Calculated properties

Formula  Symmetry  System  Method  Remark  Result
InAs  F-43m  in hydrostatic tension  HSE06 on r2SCAN geometries  not checked against measurements  ideal hydrostatic tensile strength (estimated at r2SCAN's peak strain) 8.79 GPa
NbAl₃  I4/mmm  D0₂₂, equal triaxial tensile loading  r2SCAN  not checked against measurements  ideal hydrostatic tensile strength (first peak of the true stress) 23.4 GPa; engineering mean linear strain at the peak stress 16 %; ratio of the ideal strength to the triaxial modulus 3B 0.057